{"formula": "HfSrSi2O7", "sg": "Cmcm, #63", "xc": "r2SCAN+D3(BJ)", "wavenumber of the lowest-lying optical phonon at the Brillouin zone centre (negative if imaginary) [cm-1]": 63.84, "mean high-frequency relative permittivity": 3.018, "mean long-wavelength refractive index": 1.737}